Computed values

## monoclinic ZrO2, oxygen–titanium defect pair (O_{i}–Ti_{Zr}), q = +2
DFT (r2SCAN) results
Q_O (Bader, single atom at r = 2.8 Å from the defect centre): -1.28 e
Q_O (Bader, single atom at r = 2.9 Å from the defect centre): -1.27 e
Q_O (Bader, single atom at r = 3.1 Å from the defect centre): -1.28 e
Q_Zr (Bader, single atom at r = 3.2 Å from the defect centre): 2.66 e
Q_O (Bader, single atom at r = 3.2 Å from the defect centre): -1.27 e
Q_Zr (Bader, single atom at r = 3.3 Å from the defect centre): 2.66 e

## monoclinic HfO2 (P21/c), Al on Hf's site next to interstitial Cu, charge +2
DFT (r2SCAN) results
QTAIM charge on one O atom 2.8 Å away from the defect center (highest of the 3 different values there): -1.19 e
net Bader charge of one oxygen atom located 2.9 Å from the center of the defect, for the lower-valued of 2 kinds of site there: -1.46 e
Bader charge of one O atom 2.9 Å from the defect center (higher value of the 2 types at that distance): -1.18 e
Q_Hf (Bader, single atom at r = 3.2 Å from the defect centre): 2.65 e
Q_Hf (Bader, single atom at r = 3.3 Å from the defect centre): 2.67 e
Q_Hf (Bader, single atom at r = 3.6 Å from the defect centre): 2.66 e

## bare hexagonal La2O3(0001), surface O atom (bonded to 4 La; 0.8 Å below the adsorbate-free surface's top heavy atom; one of 2 alike) beside reacted NF3 (split into NO (with O from the slab, on La and O) and 3 × F (on La)), coverage 0.83 per nm²
r2SCAN on r2SCAN+rVV10 geometries results
remark: other products may be lower
initial-state Bader charge of O (no core hole): -1.36 e
peak-to-peak variation of the initial-state oxygen 1s shift among like atoms: 0.06 eV

## alpha-quartz SiO2 (P3221), Hf on Si's site next to S on O's site, charge 0, atom: O with 1 Si at 1.60 Å and 1 Hf at 1.92 Å, 1.9 Å from the defect
DFT (r2SCAN) results
ground-state partial charge on oxygen from Bader analysis: -1.43 e
shift in the QTAIM atomic charge of O from its value in the defect-free crystal: 0.19 e

## hydroxylated α-Al2O3(0001), with 15.3 bridging OH per nm², O atom (in C6H14AlO2; bonded to C and Al; accepting an H bond from O; one of 2 alike) of the adsorbed product of the step O-H* + Al(OiPr)3 → O-Al(OiPr)2* + iPrOH, coverage 0.73 per nm²
r2SCAN on r2SCAN+rVV10 geometries results
remark: the product may have lower forms
initial-state Bader charge of O (no core hole): -1.38 e
Bader charge of O with the core hole (hole charge included): -0.78 e
adsorbate's uptake of Bader electrons in response to core ionisation (overstates the charge transfer): 0.13